Computed values

## Si-H bond cleavage in Si(GeH₃)₃-H (SiGe cluster model) by aqueous HF, associative attack at 1 molar etchant, with 3 more water molecules included explicitly
r2SCAN-D4/SMD//B3LYP-D4 results
remark: this method missed its lab check; in ωB97M-V/SMD it lies below a neighboring minimum, so is no barrier from that side
Gibbs energy change at 25 °C on going from the separated reactants to transition state 1 (Si-F formation accompanied by 2 H transfers): 74.6 kJ/mol

## rupture of the Ge–Si bond of GeH₂(SiH₃)-SiH₃ (a molecular model of SiGe) by F⁻-assisted water attack in aqueous medium, 3 additional explicit water molecules, 1 M etchant, direct pathway without adduct formation
PBE0-D3(BJ)/SMD//B3LYP-D4 results
remark: this method missed its lab check; no saddle was found, so a constrained structure stands in for it
ΔG(separated reactants → TS1) at 25 °C for Ge–Si cleavage with Ge–O formation and H transfer: 173.8 kJ/mol

## aqueous-phase oxidation of GeH(OH)₂-SiH₃ (a model cluster for SiGe) with H₂O₂ at the Ge-Si bond, 3 extra explicit H2O, [etchant] = 1 M, multistep oxidation pathway
r2SCAN-D4/SMD//B3LYP-D4 results
remark: this method missed its lab check; in ωB97M-V/SMD it lies below a neighboring minimum, so is no barrier from that side
Gibbs energy change at 25 °C on going from the separated reactants to transition state 1 (Si-O formation accompanied by 2 H transfers): 57.4 kJ/mol

## aqueous cleavage of the Si-Si bond of SiF-Si across the dimer of a nine-atom cage cut from Si(100) and capped with H (a cluster model of silicon) by F⁻, associative attack at 1 molar etchant, with 3 more water molecules included explicitly
PBE0-D3(BJ)/SMD//B3LYP-D4 results
remark: this method missed its lab check; in ωB97M-V/SMD it lies below a neighboring minimum, so is no barrier from that side
free energy of the Si–F bond-forming transition state TS1 relative to the isolated reactants at 25 °C: 34.2 kJ/mol

## the aqueous cleavage of the Si-O bond of Si(OH)2-O in the ring Si(OH)2O(SiH2O)3 (a cluster model of SiO2) by water (helped by H3PO4), 3 further explicit waters, etchant at 1 mol/L, associative path
LC-ωPBE-D3(BJ)/SMD//B3LYP-D4 results
remark: this method missed its lab check; in ωB97M-V/SMD it lies below a neighboring minimum, so is no barrier from that side
Gibbs energy of activation for TS1 measured from the separated reactants (Si-O formation and H transfer, 25 °C): 76.7 kJ/mol
Gibbs free energy of the second transition state (H transfer) relative to the separated reactants at 25 °C: 82.9 kJ/mol

## Ge–H bond-breaking reaction of Ge(SiH₃)F₂–H, a cluster model for SiGe, with OH⁻(aq), associative attack at 1 molar etchant, with 3 more water molecules included explicitly
ωB97M-V/SMD//B3LYP-D4 results
remark: this method missed its lab check; no saddle was found, so a constrained structure stands in for it
Gibbs energy of activation for TS1 measured from the separated reactants (Ge-O formation and H transfer, 25 °C): 32.3 kJ/mol
ΔG_TS2 relative to the free reactants (Ge-H breaking, T = 25 °C): 79.1 kJ/mol

## the aqueous cleavage of the Si-N bond of SiH2(NH2)-NHSiH3 (a cluster model of hydrogen-rich nitride or polysilazane) by acid hydrolysis with H3O⁺, 3 further explicit waters, etchant at 1 mol/L, associative path
DLPNO-CCSD(T)/CBS//B3LYP-D4 plus ωB97M-V/SMD solvation results
remark: this method missed its lab check; no saddle was found, so a constrained structure stands in for it
free energy of the Si–O bond-forming transition state TS1 relative to the isolated reactants at 25 °C: -2.8 kJ/mol
G(TS4) − G(separated reactants) for Si-N cleavage at 25 °C: -22.7 kJ/mol

## the aqueous cleavage of the Sb-O bond of Sb(OH)2-OSb(OH)2 (a cluster model of the native oxide of a III-V compound of Sb) by HF, 3 further explicit waters, etchant at 1 mol/L, associative path
LC-ωPBE-D3(BJ)/SMD//B3LYP-D4 results
remark: this method missed its lab check; in ωB97M-V/SMD it lies below a neighboring minimum, so is no barrier from that side
Gibbs energy change at 25 °C on going from the separated reactants to transition state 1 (Sb-F formation accompanied by 2 H transfers): 26.1 kJ/mol

## acidic Si–C hydrolysis (cluster: SiF₃-CH₃, model for: low-k SiCOH, etchant: aq. H₃O⁺), 1 further explicit water, etchant at 1 mol/L, associative path
DLPNO-CCSD(T)/CBS//B3LYP-D4 plus ωB97M-V/SMD solvation results
remark: this method missed its lab check; no saddle was found, so a constrained structure stands in for it; in ωB97M-V/SMD it lies below a neighboring minimum, so is no barrier from that side; with so few waters the separated reactants lie too high, so the etchant seems too reactive
free energy of the Si–O bond-forming transition state TS1 relative to the isolated reactants at 25 °C: 71.6 kJ/mol

## GeH₂(GeH₃)-GeH₃ + F⁻ reaction in water (Ge-Ge cleavage, Ge cluster model), 3 additional explicit water molecules, 1 M etchant, direct pathway without adduct formation
PBE0-D3(BJ)/SMD//B3LYP-D4 results
remark: this method missed its lab check; no saddle was found, so a constrained structure stands in for it
Gibbs free energy of the first transition state (Ge-F bond formation and Ge-Ge bond cleavage) relative to the separated reactants at 25 °C: 148.4 kJ/mol

## the aqueous oxidation of the Si-Si bond of Si(OH)-Si across the dimer of a nine-atom cage cut from Si(100) and capped with H (a cluster model of silicon) by H2O2, 3 further explicit waters, etchant at 1 mol/L, multistep oxidation
PBE0-D3(BJ)/SMD//B3LYP-D4 results
remark: this method missed its lab check; in ωB97M-V/SMD it lies below a neighboring minimum, so is no barrier from that side
Gibbs energy of activation for TS1 measured from the separated reactants (Si-O formation and H transfer, 25 °C): 71.3 kJ/mol

## Si-F scission by OH⁻ (aq., Si(SiH₃)₃-F cluster for post-halogen-etch Si), associative attack at 1 molar etchant, with 4 more water molecules included explicitly
PBE0-D3(BJ)/SMD//B3LYP-D4 results
remark: this method missed its lab check; in ωB97M-V/SMD it lies below a neighboring minimum, so is no barrier from that side
Gibbs energy of activation for TS1 measured from the separated reactants (Si-O formation and H transfer, 25 °C): 19.1 kJ/mol